Computed values

## Pca2_1 HfO2 (111) slab in vacuum (5 cation layers), top and bottom surfaces each with 1 adsorbed HF per 45 Å² cell, polar direction c
one-shot HSE06 on r2SCAN+rVV10 orbitals and geometries results
remark: not checked against measurements; sensitive to the arrangement of H
ionisation energy minus that of the adsorbate-free film (taken from the bulk valence band edge, mean of both sides): 0.35 eV